compound, system, functional, remark, log10 of the association constant at 25 °C, standard reaction free energy ΔG° at 25 °C [kJ mol⁻¹]
the aqueous equilibrium [Co(H2O)6]²⁺ + C7H5O2⁻ ⇌ [Co(C7H5O2)(H2O)5]⁺ + H2O, "ligand, in any protonation state: benzoate", ωB97M-V/SMD//B3LYP-D4 with 12 explicit outer waters, this method missed its lab check; the method's mean absolute error on like measurements is 2.5 log units, 4.9, -28.2